Computed values

crystal, space group, system, functional, calculated band gap [eV]
rhombohedral HgInAsSe, R3m, -, HSE06, 0.18
orthorhombic Sr2Sn, Pnma, start: HSE06, GW (G0W0@HSE06), 0.79
hexagonal BaTaS3, P6_3/mmc, -, PBEsol, 0.00
monoclinic LaCuTeSe, P2_1/c, -, r2SCAN+rVV10, 0.67
tetragonal Cu3Au5, P4/mmm, -, HSE06, 0.00
orthorhombic Zr2ZnN, Cmcm, -, PBEsol, 0.00
trigonal Cu18Sc17TiO36, P-3m1, -, r2SCANh, 1.97
tetragonal Hf4BN3, I4/mmm, -, r2SCAN+rVV10, 0.00